{"formula": "Ge(110), with one H on each top Ge atom", "case": "etch step (*Ge)(*GeH)2GeH + I(g) → (*Ge)(*GeH)2Ge• + HI(g) (I• taking H), 1.36 nm² cell", "xc": "r²SCAN+rVV10", "remark": "not checked against measurements; without the halogen atom's spin-orbit coupling", "E_ads = E(surface + reactant) − E(surface) − E(reactant) [eV]": -0.69, "ΣE(isolated products) − ΣE(isolated reactants) [eV]": -0.26}
{"formula": "SiO2(101) (α-cristobalite, 4.9 single silanols/nm²)", "case": "reaction Y-O-H* + Zr(NMe2)4 → Y-O-Zr(NMe2)3* + HNMe2 (next cycle's ligand exchange; following O-H* + YCp3 → O-Y(C5H5)2* + CpH and then O-Y(C5H5)2* + H2O → O-Y(C5H5)(OH)* + CpH and then O-Y(C5H5)(OH)* + H2O → O-Y(OH)2* + CpH; the grafted Y is bonded to three O and one OH of the surface), cell area 1.63 nm²", "xc": "rev-vdW-DF2//r²SCAN+rVV10", "remark": "not checked against measurements; a surface group had already gained or lost an atom, unlike in the equation; the starting fragment isn't quite the equation's", "E(pre-reaction complex) − E(surface) − E(gas-phase reactant) [eV]": -1.78, "final-state energy with the by-product desorbed, referenced to the isolated reactants [eV]": -1.32, "energy of the adsorbed products relative to the separated reactants, prior to desorption [eV]": -2.19, "energy cost of releasing the product molecule from the surface into the gas phase [eV]": 0.87}
{"formula": "Si(110) with a monolayer of H (one on each outermost Si atom)", "case": "etch step Br2(g) → Br (held as an anion, near the surface but with no covalent bond to it) + Br (on a further Si and its neighbour Si), with the surface's Si-Si parted (the first reaction of Br2 near the Si-Si chain bond of (*Si)(*SiH)2SiBr), cell area 1.25 nm²", "xc": "r²SCAN+rVV10", "remark": "not checked against measurements", "E_ads = E(surface + reactant) − E(surface) − E(reactant) [eV]": -0.33, "E(product) − E(separated reactants) [eV]": 0.18}
{"formula": "β-Si3N4(0001) with 6.0 NH2 and 6.0 NH per nm²", "case": "reaction B-N-H* + BCl3 → B-N-BCl2* + HCl (next cycle's ligand exchange; following N-H* + BCl3 → N-BCl2* + HCl and then N-BCl2* + NH3 → N-BCl(NH2)* + HCl and then N-BCl(NH2)* + NH3 → N-B(NH2)2* + HCl; the grafted B is bonded to one NH of the surface), 1.50 nm² cell", "xc": "HSE06-D3(BJ)//r²SCAN+rVV10", "remark": "not checked against measurements", "E(pre-reaction complex) − E(surface) − E(gas-phase reactant) [eV]": -1.66, "final-state energy with the by-product desorbed, referenced to the isolated reactants [eV]": -0.73, "energy of the adsorbed products relative to the separated reactants, prior to desorption [eV]": -1.56, "energy cost of releasing the product molecule from the surface into the gas phase [eV]": 0.83}
{"formula": "amorphous Al2O3 film surface carrying 7.2 fluorine atoms per nm²", "case": "ligand transfer F* + Si(CH3)3(NMe2) → NMe2* + SiF(CH3)3, which hands NMe2 to a top Al atom (originally bonded to 2 O and 2 F), 1.11 nm² supercell", "xc": "ωB97M-V//r²SCAN+rVV10", "remark": "not checked against measurements; one patch of a glass that a learned potential made; the surface is metastable, as it has a lower form", "E_ads of the reactant prior to reaction (more negative = stronger binding) [eV]": -1.31, "energy change of reaction, separated reactants to products after desorption [eV]": -0.13, "ΔE_rxn (separated reactants → adsorbed products, before desorption) [eV]": -0.52, "reaction energy of the product desorption step [eV]": 0.39}